DFT results

* Al3 Co1 Cu1 Ir1 (P4mm), point defect Cd_Al (next to 4 Cu and 4 Ir), 1 in 12: r2SCAN+rVV10 (remark: doubtful: it includes the strain energy of another functional's geometry) energy of substitution 1.70 eV
* Ag3 Au1 Cu8 Sn4 (Cm), point defect Pt_Ag (next to 1 Ag, 7 Cu and 4 Sn), 1 in 6: GGA-PBE a 11.51 Å, b-axis length 8.921 Å, cell length c 5.804 Å, average of the 12 shortest interatomic distances from the doping site 2.816 Å, relative change in volume per atom -0.718 %
* As1 In4 N2 P1 (I-42m), neutral point defect v_As, 32-atom cell, from the pure elements: LDA (remark: doubtful: it includes the strain energy of another functional's geometry) formation enthalpy 1.60 eV
* Co1 Mn1 Sb4 (P2/m): GGA-PBE a 5.734 Å, b-axis length 3.397 Å, cell length c 6.564 Å, ρ_calc 7.804 g/cm3, ⟨dNN⟩ 2.571 Å, interaxial angle β in the conventional cell 90.03 °
* Mo6C5 (C2/m): r²SCAN DOS near EF (about ±0.4 eV) 0.584 states/eV per atom
* BiSbSe2I2 (Pmc21): GGA-PBE (remark: doubtful) direction-averaged hole mass mh (harmonic mean) 0.622 m0
* K1 Li1 Nb2 Se4 (P-3m1), (11-20) slab, 5.3 Å film: GGA-PBEsol surface energy 0.94 J/m2
* Ge2 Se1 Sn1 Te2 (P3m1), point defect As_Se, 1 in 4: PW91 (remark: doubtful: it includes the strain energy of another functional's geometry) energy of substitution 0.96 eV